DFT results

compound & symmetry & functional & formation energy from the elements [eV per atom] \\
\hline
Cd2SSe & P-4m2 & DFT (LDA) & -0.59 \\